Computed values

| Crystal | Space group | Method | Elastic constant C11 [GPa] | Elastic constant C12 [GPa] | Elastic constant C13 [GPa] | Elastic constant C33 [GPa] | Elastic constant C44 [GPa] |
|---|---|---|---|---|---|---|---|
| CdSb$_2$TiS$_6$ | R3, No. 146 | SevenNet-l3i5 (machine-learned potential) | 53.30 | 35.55 | 20.17 | 46.32 | 2.69 |